We ran LAK on Al₃BP₄ in P-43m, No. 215 and found that its energy of mixing ΔE_mix (reference states: BP and AlP, both in space group F-43m) is 178.6 meV per atom.